formula & symmetry & case & theory & remark & result \\
\hline
MgZnO$_2$ & R$\bar{3}$m & N incorporated on the O sublattice, under +2.4% of biaxial strain in the (0001) plane ({111} on the underlying cubic axes), 1 in 14 & RPBE & - & net spin moment of the cell 1 μB; largest spin moment on one atom 0.461 μB \\
wurtzite indium(III) phosphide & P6$_3$mc & neutral In monovacancy, 36-atom cell & BLYP & doubtful: the moment doesn't fit the electron count, so bands are partly filled on this k-mesh & net spin moment of the cell 1.5 μB; largest spin moment on one atom 0.473 μB \\
Co4GeSi3 & R3 & neutral Co-on-Ge antisite, 32-atom cell & optB86b-vdW & doubtful: the moment doesn't fit the electron count, so bands are partly filled on this k-mesh & net spin moment of the cell 4.404 μB; largest spin moment on one atom 1.702 μB \\
aluminium arsenide (AlAs) & - & Te incorporated on the As sublattice, 1 in 16 & revPBE & doubtful & net spin moment of the cell 0.059 μB; largest spin moment on one atom 0.001 μB \\
GeSi$_5$N$_8$ & I$\bar{4}$ & Sb incorporated on the Si sublattice (site 2 of 2), 1 in 10 & RPBE & - & net spin moment of the cell 0.943 μB; largest spin moment on one atom 0.181 μB \\
WMoO$_6$ & P4cc & neutral W monovacancy, 32-atom cell & GGA-PBEsol & - & net spin moment of the cell 6 μB \\
CaFCl & P4/nmm & neutral Cl monovacancy, under +0.75% of biaxial strain in the (001) plane, 24-atom cell & PBEsol+D3 & doubtful & net spin moment of the cell 1 μB \\
CdZnSeTe & R3m & Sb incorporated on the Zn sublattice, 1 in 7 & r²SCAN & doubtful: the moment doesn't fit the electron count, so bands are partly filled on this k-mesh & net spin moment of the cell 0.748 μB; largest spin moment on one atom 0.194 μB \\
InAlO$_3$ & R32 & neutral In monovacancy, 40-atom cell & GGA-PBEsol & - & net spin moment of the cell 3 μB; largest spin moment on one atom 0.369 μB \\
AlBN$_2$ & P3m1 & neutral Al monovacancy, under -1% of biaxial strain in the (0001) plane, 36-atom cell & r²SCAN & - & net spin moment of the cell 3 μB; largest spin moment on one atom 0.559 μB \\
SbFeO$_3$ & R3c & Sn incorporated on the Sb sublattice, 1 in 6 & r²SCAN & doubtful & net spin moment of the cell 0.122 μB; largest spin moment on one atom 3.930 μB \\
Ni$_{20}$B$_6$Sn$_3$ & Fm$\bar{3}$m & Mn incorporated on the Ni sublattice (3-fold site), 1 in 20 & GGA-PBEsol & doubtful: the moment doesn't fit the electron count, so bands are partly filled on this k-mesh & net spin moment of the cell 3.125 μB; largest spin moment on one atom 2.309 μB \\
ScAl$_5$N$_6$ & C2/m & C incorporated on the N sublattice (site 2 of 2), 1 in 18 & HSEsol & doubtful & net spin moment of the cell 0.998 μB \\
Y$_3$SiF$_5$ & P$\bar{6}$2m & neutral F monovacancy (3-fold site), 27-atom cell & DFT-LDA & doubtful & net spin moment of the cell 0.333 μB; largest spin moment on one atom 0.116 μB \\
HgZnSSe & P3m1 & Cu incorporated on the Zn sublattice, 1 in 9 & GGA-PBEsol & doubtful & net spin moment of the cell 0.434 μB; largest spin moment on one atom 0.100 μB \\
calcite-type cobalt(II) carbonate & - & Ni incorporated on the Co sublattice, 1 in 8 & SCAN & - & net spin moment of the cell 1 μB; largest spin moment on one atom 2.710 μB \\
Ge$_4$SnSiN$_8$ & R3m & neutral Ge monovacancy (4-fold site), 28-atom cell & GGA-PBE & - & net spin moment of the cell 4 μB; largest spin moment on one atom 0.302 μB \\
InAlN$_2$ & I$\bar{4}$2d & Pb incorporated on the In sublattice, 1 in 8 & GGA-PBE & doubtful & net spin moment of the cell 0.372 μB; largest spin moment on one atom 0.054 μB \\
SnGe2O6 & C2 & Ag substituting for Sn, 1 in 4 & r2SCAN+D3(BJ)-ATM & - & net spin moment of the cell 1 μB; largest spin moment on one atom 0.318 μB \\
NaCl-type lithium hydride & - & Ni incorporated on the Li sublattice, 3.7% Ni & r²SCAN & - & net spin moment of the cell 1 μB; largest spin moment on one atom 0.774 μB \\
cadmium(II) iodide (CdI$_2$) & - & Al incorporated on the Cd sublattice in a sheet, under +2.25% of biaxial strain in its plane, 14.3% Al & GGA-PBE & doubtful & net spin moment of the cell 0.999 μB \\
MgCdZn$_2$O$_4$ & Pm & Au incorporated on the Mg sublattice, 1 in 4 & DFT-LDA & - & net spin moment of the cell 0.924 μB; largest spin moment on one atom 0.251 μB \\
zirconium oxide (ZrO$_2$) & Pca2$_1$ & Nb incorporated on the Zr sublattice, 25% Nb & GGA-PBEsol & - & net spin moment of the cell 1 μB \\
behierite (BTaO$_4$) & - & Mo incorporated on the Ta sublattice, 1 in 6 & GGA-PBEsol & - & net spin moment of the cell 0.999 μB \\